Computed values

| compound | space group | functional | result |
|---|---|---|---|
| NdNi2In | Pmma | r²SCAN | ħω_p 3.7 eV; rms electron speed at E_F 0.45 ×10⁶ m/s; spin-summed density of states at the Fermi energy 0.50 per eV per atom; electron-phonon interaction constant λ_el-ph 0.30; transport EPC parameter 0.29; phonon energy ħω where cumulative λ_tr(ω) reaches λ_tr/2 13 meV |
| SbSc₂Se | Pmmn, no. 59 | PBEsol + SOC | ω_p (E ∥ a) 2.8 eV; ħω_p,b 3.7 eV; ħω_p,c 3.2 eV |
| Zr10Ge7 | P-31m | r²SCAN | ω_p (E ∥ a) 1.8 eV; ħω_p,c 3.5 eV |
| Rh₂Si₂Y | I4/mmm, no. 139 | r²SCAN | ω_p (E ∥ a) 3.7 eV; ħω_p,c 5.3 eV |
| BaRuIrGe2 | I-4m2 | PBEsol + SOC | ħω_p 3.5 eV; rms electron speed at E_F 0.50 ×10⁶ m/s; spin-summed density of states at the Fermi energy 0.38 per eV per atom; electron-phonon interaction constant λ_el-ph 0.24; transport EPC parameter 0.24; phonon energy ħω where cumulative λ_tr(ω) reaches λ_tr/2 12 meV |
| WRh3 | P63/mmc | r²SCAN | ω_p (E ∥ a) 4.3 eV; ħω_p,c 4.9 eV |
| Al₄IrPt₃Sr₂ | P4̄m2, no. 115 | r²SCAN | ω_p (E ∥ a) 4.3 eV; ħω_p,c 3.5 eV |
| AlRh₂Sc | Fm3̄m, no. 225 | r²SCAN | ħω_p 2.8 eV; rms electron speed at E_F 0.63 ×10⁶ m/s; Allen–Dynes logarithmically averaged phonon energy 22 meV; Allen–Dynes root-mean-square phonon frequency ω_2 28 meV; EPC constant λ × second moment of the phonon energy ⟨ω²⟩ 40 meV²; λ-weighted median phonon energy 22 meV |
| cherepanovite (rhodium monoarsenide) | - | r²SCAN | ħω_p 3.2 eV; rms electron speed at E_F 0.38 ×10⁶ m/s; spin-summed density of states at the Fermi energy 0.42 per eV per atom; electron-phonon interaction constant λ_el-ph 0.44; transport EPC parameter 0.48; phonon energy ħω where cumulative λ_tr(ω) reaches λ_tr/2 15 meV |
| Mg3PdAg2 | P4/mmm | r²SCAN | ħω_p 7.9 eV; rms electron speed at E_F 1.17 ×10⁶ m/s; Allen–Dynes logarithmically averaged phonon energy 13 meV; Allen–Dynes root-mean-square phonon frequency ω_2 18 meV; EPC constant λ × second moment of the phonon energy ⟨ω²⟩ 76 meV²; λ-weighted median phonon energy 11 meV |
| CsCl-type AuY | - | r²SCAN | ħω_p 5.5 eV; rms electron speed at E_F 0.73 ×10⁶ m/s; spin-summed density of states at the Fermi energy 0.51 per eV per atom; electron-phonon interaction constant λ_el-ph 0.60; transport EPC parameter 0.76; phonon energy ħω where cumulative λ_tr(ω) reaches λ_tr/2 4.8 meV |
| Al₅NbRu₆ | Immm, no. 71 | r²SCAN | ω_p (E ∥ a) 4.6 eV; ħω_p,b 4.4 eV; ħω_p,c 3.5 eV |
| GeIr | Pnma, no. 62 | r²SCAN | ω_p (E ∥ a) 3.7 eV; ħω_p,b 6.4 eV; ħω_p,c 4.9 eV |
| Ba₄CaMg₃ | Pmmm, no. 47 | r²SCAN | ħω_p 2.6 eV; rms electron speed at E_F 0.36 ×10⁶ m/s; spin-summed density of states at the Fermi energy 0.91 per eV per atom; electron-phonon interaction constant λ_el-ph 0.41; transport EPC parameter 0.42; phonon energy ħω where cumulative λ_tr(ω) reaches λ_tr/2 7.1 meV |
| Cu3Ag | Pmma | r²SCAN | ħω_p 8.7 eV; rms electron speed at E_F 1.16 ×10⁶ m/s; spin-summed density of states at the Fermi energy 0.28 per eV per atom; electron-phonon interaction constant λ_el-ph 0.15; transport EPC parameter 0.15; phonon energy ħω where cumulative λ_tr(ω) reaches λ_tr/2 15 meV |
| Heusler Au₂InY | - | r²SCAN | ħω_p 6.4 eV; rms electron speed at E_F 0.92 ×10⁶ m/s; spin-summed density of states at the Fermi energy 0.39 per eV per atom; electron-phonon interaction constant λ_el-ph 0.72; transport EPC parameter 0.73; phonon energy ħω where cumulative λ_tr(ω) reaches λ_tr/2 5.0 meV |